First-principles data

EAM (force field) gives Ta3CuPd (Fmm2) a ΔE_mix vs. I4/mmm Ta3Pd2 and I4/mmm Ta3Cu2 of -4.982 meV atom⁻¹.